Simulation summary

Calculations on ScPdSrSe3 (Cmcm) with r²SCAN yield an imaginary part of the interband dielectric function at 3 eV of 5.1 and an imaginary part of the interband dielectric function at 5 eV of 5.6.
Calculations on C15 Zn2Hf (Fd-3m) with r²SCAN yield a bulk modulus K of 122 GPa.
Calculations on Sc3O4I (Cmcm) with r²SCAN yield an atomic volume of 15 Å³ per atom.
With r²SCAN, we obtain for Ba2Sb2O7 (Imma) a r²SCAN energy gap without spin-orbit interaction of 1.86 eV.
Calculations on XA-type CoFe2Si with r²SCAN yield a Co–Si nearest-neighbor distance of 2.41 Å, a Fe–Co nearest-neighbor distance of 2.41 Å and a closest Fe–Fe contact distance of 2.41 Å.
With r²SCAN+U, we obtain for VTa3O8 (Cm) a modulus of the V atomic spin moment with SO coupling of 2.00 μ_B.
Calculations on AuBaSbSe3 (P2_1/m) with r²SCAN+rVV10 yield a C11 of 43.1 GPa, a C12 of 31.4 GPa, a C13 of 30.9 GPa, a C22 of 84.3 GPa, a C23 of 27.3 GPa and a C33 of 77.5 GPa.
With r²SCAN+rVV10, we obtain for Cs5AuBi2 (R-3m) a DOS effective mass md* of the conduction band of 0.20 m_e, an effective density of states for electrons at T = 300 K of 2.3e+18 per cm³, a ΔE to next CB of 0.63 eV, an effective mass of holes of 0.89 m_e, an effective hole mass for density of states calculations of 1.9 m_e and a valence band effective density of states Nv at 300 K of 6.5e+19 per cm³.